Computed values

formula	system	method	remark	result
aqueous reaction H2O2 + H6O5Si3 (SMILES O[Si]1(O)O[SiH2]O[SiH2]O1) → Si(OH)2(OOH)(OSiH2OSiH2OH)	undissociated molecules at 1 mol/L in pure water, no explicit solvent	ωB97M-V/SMD//B3LYP-D4	checked against only a few measurements	free-energy change ΔG from reactants to products at 25 °C 37.1 kJ/mol; reaction electronic energy -4.0 kJ/mol
the aqueous reaction HCl + Sn(OH)3(NHSnF3) → SnF3Cl + Sn(OH)3(NH2)	undissociated molecules at 1 mol/L in pure water, no explicit solvent	ωB97M-V/C-PCM//B3LYP-D4	checked against only a few measurements	free-energy change ΔG from reactants to products at 25 °C -48.8 kJ/mol